First-principles data

r2SCAN predicts that Hf2RuAu3 (P4mm, #99) has a cell volume per atom of 18 Å³ per atom.